MFM capacitor at V = 0 (film: Pca21 Hf0.5Zr0.5O2 (001), both electrodes: Mo (110)), 8 cation planes thick, ordered alloy, bcc Mo strained to fit the film, abrupt single-domain model, polarization counted from cubic fluorite, polarized from bottom to top, with one added O atom between cation planes 7 and 8 from the bottom, one per 79 Å², neutral cell, planes counted from the interface that the polarization points away from; r²SCAN+rVV10 (remark: not checked against measurements; the defect may be spread over several sites); mean cation Bader charge in cation plane 7: 2.65 e; mean cation Bader charge in cation plane 8: 2.35 e
short-circuited Mo(110)/wurtzite Al0.67Sc0.33N(0001)/Mo(110) capacitor, 8 cation planes thick, ordered alloy with zigzag chains of the rarer cation, at +2% biaxial strain, bcc Mo strained to fit the film, abrupt single-domain model, planes counted from the interface that the polarization points away from; r²SCAN+rVV10 (remark: not checked against measurements; the electrode is strained by up to 5.7%); mean cation Bader charge in cation plane 7: 2.22 e; mean cation Bader charge in cation plane 8: 2.05 e
a shorted capacitor of polar (Pca21) ZrO2 (001) between Ti-ended TiN(111) electrodes, 8 cation planes thick, rock-salt TiN strained to fit the film, abrupt single-domain model, polarization counted from cubic fluorite, with 1/2 O added and 1/2 H added for each outermost cation at its top interface, polarized toward the top interface, planes counted from the interface that the polarization points away from; r²SCAN+rVV10 (remark: not checked against measurements); mean cation Bader charge in cation plane 7: 2.63 e; mean cation Bader charge in cation plane 8: 2.28 e